First-principles data

unpassivated a-HfO₂ slab without adsorbates, bis(ethylbenzene)molybdenum adsorbed, in-plane cell area 1.19 nm² | r2SCAN+rVV10 (remark: crowded by its periodic images; one patch of a glass that a learned potential made) | shortest carbon–hafnium distance, from the molecule to the surface: 2.62 Å | net molecular charge in the adsorbed state (Bader partitioning): 0.09 e